Simulation summary

Ru (0001), bare, reaction Ta(NMe2)5 → Ta(NMe2)4* + NMe2* (Ta(NMe2)5 = pentakis(dimethylamido)tantalum) at a full inhibitor layer of (dimethylamino)trimethylsilane (bound by SiMe3(NMe2) → SiC5H14N* + ½ H2; 1.9 per nm²), less one molecule per cell,, 1.57 nm² cell | optB88-vdW//r²SCAN+rVV10 (remark: not checked against measurements) | reaction energy from the separated reactants to the adsorbed products -0.80 eV
bare TiN(100) slab, reaction RuO4 → RuO3* + O* at a full inhibitor layer of butylphosphonic acid (bound by BuPO3H2 → PC4H10O3* + ½ H2; 5.6 per nm²), less one molecule per cell,, 1.78 nm² cell | optB88-vdW//r²SCAN+rVV10 (remark: not checked against measurements; a surface atom is drawn up, over an unknown barrier; its electronic state is in doubt) | reaction energy from the separated reactants to the adsorbed products -3.29 eV